Calculated properties

compound; case; functional; remark; result
amorphous oxide with a metal composition of In:Ga:Zn = 2:1:3; "Zn atom (bonded to 4 O; 3.98 Å from the defect) (the higher in coupling of 2 such) at an O vacancy (charge +2; the missing O was bonded to 3 In and 1 Zn; nearest metals In at 2.2 Å, Zn at 2.4 Å, In at 2.4 Å, In at 2.5 Å and Zn at 2.8 Å)"; r²SCAN; "such values missed their lab check; a learned potential made the glass"; "⁶⁷Zn quadrupolar coupling constant C_Q 40.2 MHz; electric-field-gradient (EFG) asymmetry η 0.04"
amorphous indium-zinc oxide (1:3 In:Zn); "Zn atom (bonded to 3 O; to 4 O without the defect; 3.00 Å from the defect) at an O vacancy holding two H (charge +2; as one H on metal and a hydroxyl; the missing O was bonded to 1 In and 3 Zn; nearest metals In at 1.9 Å, Zn at 2.2 Å, Zn at 2.2 Å, Zn at 2.3 Å and In at 3.3 Å)"; LAK on r2SCAN geometries; "such values missed their lab check; a learned potential made the glass"; ⁶⁷Zn quadrupolar coupling constant C_Q 42.8 MHz
amorphous indium-zinc oxide (1:5 In:Zn); "Zn atom (bonded to 4 O; 3.02 Å from the defect) at interstitial H (charge -1; as a hydroxyl; nearest metals Zn at 2.4 Å, Zn at 2.6 Å, Zn at 2.7 Å, Zn at 2.9 Å and Zn at 3.0 Å)"; LAK on r2SCAN geometries; "such values missed their lab check; a learned potential made the glass; it may ionize in a larger cell; metals trap two of the electrons, and in HSE06 such forms are almost never as stable as charge +1"; ⁶⁷Zn quadrupolar coupling constant C_Q 14.2 MHz
amorphous Ga-Zn oxide (Ga:Zn = 2:1); Zn atom (bonded to 4 O at 1.94 to 2.05 Å), defect-free, quenched sample 5; LAK on r2SCAN geometries; "such values missed their lab check; a learned potential made the glass"; ⁶⁷Zn quadrupolar coupling constant C_Q -21.1 MHz
amorphous gallium-zinc oxide (1:5 Ga:Zn); "Zn atom (bonded to 4 O; 3.79 Å from the defect) at interstitial H (charge -1; as a hydroxyl; nearest metals Ga at 2.4 Å, Zn at 2.4 Å, Zn at 2.8 Å, Zn at 3.0 Å and Zn at 3.1 Å)"; r²SCAN; "such values missed their lab check; a learned potential made the glass; metals trap two of the electrons, and in HSE06 such forms are almost never as stable as charge +1; includes a lasting rearrangement of the glass"; "⁶⁷Zn quadrupolar coupling constant C_Q 18.4 MHz; electric-field-gradient (EFG) asymmetry η 0.54"
amorphous gallium-zinc oxide (1:1 Ga:Zn); "Zn atom (bonded to 4 O; to 5 O without the defect; 3.79 Å from the defect) at an O vacancy (charge +2; the missing O was bonded to 1 Ga and 2 Zn; nearest metals Zn at 1.9 Å, Ga at 2.4 Å, Zn at 2.4 Å, Ga at 2.7 Å and Zn at 2.8 Å)"; LAK on r2SCAN geometries; "such values missed their lab check; a learned potential made the glass"; ⁶⁷Zn quadrupolar coupling constant C_Q 38.8 MHz
amorphous gallium-zinc oxide (1:2 Ga:Zn); "Zn atom (bonded to 4 O; to 3 O without the defect; 3.68 Å from the defect) at interstitial H (charge -1; as H on metal; nearest metals Ga at 1.7 Å, Zn at 1.7 Å, Ga at 2.6 Å, Zn at 2.9 Å and Zn at 3.3 Å)"; HSE06 on r2SCAN geometries; "such values missed their lab check; a learned potential made the glass; usually not the lowest form at this charge"; ⁶⁷Zn quadrupolar coupling constant C_Q 14.4 MHz
amorphous indium-zinc oxide (1:2 In:Zn); Zn atom (bonded to 4 O at 1.90 to 2.20 Å), defect-free, melt-quenched sample 3; r2SCAN with semicore states; "such values missed their lab check; a learned potential made the glass"; ⁶⁷Zn quadrupolar coupling constant C_Q -26.7 MHz
amorphous oxide with a metal composition of In:Ga:Zn = 1:3:6; "Zn atom (bonded to 4 O; to 3 O without the defect; 3.88 Å from the defect) at an O vacancy with one H 2.9 Å away (charge -1; as H on metal; the missing O was bonded to 1 Ga and 2 Zn; the metals nearest to the vacant site are Ga at 1.5 Å, Zn at 1.7 Å, Zn at 1.8 Å, Zn at 2.7 Å and Ga at 3.3 Å)"; r²SCAN; "such values missed their lab check; a learned potential made the glass; metals trap two of the electrons, and in HSE06 such forms are almost never as stable as charge +1"; "⁶⁷Zn quadrupolar coupling constant C_Q 27.5 MHz; electric-field-gradient (EFG) asymmetry η 0.86"